Calculated properties

Within r2SCAN meta-GGA, HfZrCN (space group P3m1) (3 + 3 superlattice) (remark: doubtful: it includes the strain energy of another functional's geometry) is found to have a ΔEf of -1.4 eV per atom.
LiGaSeS (space group P2/c) (2 + 2 superlattice) was studied in PET-OMAD-S+D3(BJ) (machine-learned potential), where its ΔEf equals -0.9 eV per atom.
Co2Ir2NiCu3 (space group P2) (1 + 1 superlattice) was studied in DFT-LDA (remark: doubtful: it includes the strain energy of another functional's geometry), where its ΔEf equals 0.2 eV per atom.
Within DFT (PBEsol), Li2SrNb2O7 (space group I4/mmm) is found to have a ΔEf of -2.8 eV per atom.
ZrTiSiGe (space group P2_1) (2 + 2 superlattice) was studied in DFT (PBE), where its ΔEf equals -0.8 eV per atom.
Within SevenNet-0 (machine-learned potential), H2CaCdO2Cl2 (space group P3m1) (3 + 3 superlattice) is found to have a ΔEf of -1.7 eV per atom.
Within MACE-MPA-0 (machine-learned potential), WMoCo6 (space group P-6m2) is found to have a ΔEf of -0.1 eV per atom.
MgZnCd2Te4 (space group P-4m2) (2 + 2 superlattice) was studied in DFT (PBE) (remark: doubtful: it includes the strain energy of another functional's geometry), where its ΔEf equals -0.5 eV per atom.
Within PET-OMAD-S (machine-learned potential), PdIr (space group P-3m1) (4 + 4 superlattice) is found to have a ΔEf of 0.1 eV per atom.
A 2D sheet of BiSbSe3 was studied in r2SCAN meta-GGA (remark: doubtful: it includes the strain energy of another functional's geometry), where its ΔEf equals -0.3 eV per atom.
Within MACE-MPA-0 (machine-learned potential), HfZrSnSiO8 (space group I-4m2) (1 + 1 superlattice) is found to have a ΔEf of -2.9 eV per atom.
A 2D sheet of Bi2S3 was studied in PBEsol+D3(BJ), where its ΔEf equals -0.5 eV per atom.
A 2D sheet of Ge2SbScSe5 was studied in rev-vdW-DF2, where its ΔEf equals -0.6 eV per atom.
Within PET-OMAD-S (machine-learned potential), MgCdSeS (space group Pc) (2 + 2 superlattice) is found to have a ΔEf of -1.0 eV per atom.
Pt6SbAs (space group I4mm) (1 + 1 superlattice) was studied in DFT (PBE), where its ΔEf equals -0.1 eV per atom.
Within rVV10, MnP-type PdSi (remark: doubtful: it includes the strain energy of another functional's geometry) is found to have a ΔEf of -0.4 eV per atom. Measurements on it find a formation enthalpy of -57.7 kJ/mol (298 K).